Calculated properties

## film of Nb5Si3 on Si(100), with interfacial Ti
r2SCAN with HSE06 band edges results
remark: this method failed its lab check
n-type Schottky barrier: 0.39 eV
p-type Schottky barrier: 0.73 eV

## Li2CN2(101) (I4/mmm)/Si2N2O(110) (Cmc2_1) junction
r2SCAN+rVV10 results
interface separation energy: 1.83 J/m2
d_min (film–substrate): 1.78 Å
interface dipole potential: -1.44 eV

## Au(111) on SnO(001) (litharge structure)
r2SCAN+rVV10 results
remark: this method failed its lab check
work of interfacial separation per unit area: 0.98 J/m2
work of adhesion (capped at twice the metal surface energy): 0.98 J/m2
contact angle (CA): 101 deg

## Ta3Mg/amorphous SiO2 interface
r²SCAN results
remark: a learned potential made the glass
Φm,eff: 3.568 eV
Φm,vac (separated metal slab): 3.376 eV
work of separation W_sep without relaxation: 1.870 J/m2